Computed values

GaInO4Zn [R3m, no. 160], point defect Al_{Ga}, direction-averaged, ordered cell, neutral charge state, n_def = 1×10^20 cm^-3
functional: PBEsol (partly with r²SCAN force constants) + T-matrix and Boltzmann transport
remark: the same calculation in r2SCAN missed its lab check; the real, disordered material conducts heat much less well; probably a little high, from the phonon mesh
lattice thermal conductivity reduction at room temperature: 2.9 %
extra thermal resistivity at room temperature: 1.3 m K/kW